HSE06 predicts that Mg2GeSeBr2Cl2 [P3m1] has a calculated band gap of 2.81 eV.

DD-RSH-CAM with r²SCAN's spin-orbit coupling gives As4O6 [Cmcm, no. 63] a calculated band gap of 7.48 eV. In the lab, As4O6 (phase not stated) shows a band gap of 4.0 eV.

r²SCAN predicts that Mg4NiO5 [Fdd2, no. 43] has a calculated band gap of 2.02 eV.

HSE06 gives GePoO4 [I4_1/amd, no. 141] a calculated band gap of 4.40 eV.

HSE06 gives SrMgO2 [P6_3/mmc, no. 194] a calculated band gap of 4.82 eV.

r²SCAN predicts that KBa7MgAl12SbO24 [R3m, no. 160] has a calculated band gap of 1.47 eV.

GW (G0W0 from r²SCAN) predicts that B3 BeS has a calculated band gap of 4.89 eV. When BeS (F-43m) is measured, the band gap is 5.5 eV.

HSE06 gives ordered Sb2Se2.25S0.75 [P-1, no. 2] a calculated band gap of 1.48 eV.